DFT results

## H4O6P2Sr in P-1
r2SCAN and r2SCAN+rVV10 results
highest polar longitudinal frequency: 3303 cm-1

## In2S4Sr in Fddd
r2SCAN and r2SCAN+rVV10 results
highest polar longitudinal frequency: 364 cm-1

## Cu2F6Sr in C2/m
r2SCAN and HSE06 results
highest polar longitudinal frequency: 553 cm-1

## spinel CdFe2O4 in Fd-3m
r2SCAN+U and HSE06 results
highest polar longitudinal frequency: 620 cm-1

## MgNb2O4 in Pbcm
r2SCAN meta-GGA results
remark: has imaginary modes
highest polar longitudinal frequency: 725 cm-1

## S2Ti in R-3m
r2SCAN and r2SCAN+rVV10 results
highest polar longitudinal frequency: 396 cm-1

## Ca2O8P2Pd in C2/m
r2SCAN meta-GGA results
highest polar longitudinal frequency: 1180 cm-1

## FeTi2O2(PO4)2 in P21/c
r2SCAN+U and HSE06 results
highest polar longitudinal frequency: 1223 cm-1